Calculated properties

crystal	space group	case	functional	result
orthorhombic K$_{3}$TaNb$_{2}$B$_{6}$O$_{18}$	#31	-	r2SCAN	magnetic moment per atom 0.00 μB per atom
rhombohedral KVO$_{2}$	#166	temperature: 300	Boltzmann equation in PET-OMat, on a structure that the potential relaxed and DFT didn't	MLIP-BTE fraction of phonon thermal conductivity arising from intermode tunneling at 300 K 6.22 %; proportion of heat-carrying phonon scattering due to 4-phonon interactions at 300 K (Peierls-Boltzmann equation, machine-learning force field) 7.3 %; mean free path above which phonons carry half of the heat at 300 K (Boltzmann transport, machine-learned potential) 5.4 nm; κ$_{L}$ along a at 300 K (MLIP, BTE) 5.90 W/(m·K); b-axis lattice thermal conductivity at 300 K (machine-learned interatomic potential, phonon BTE) 5.90 W/(m·K); κ$_{L}$,c(300 K) from MLIP + phonon BTE 4.66 W/(m·K)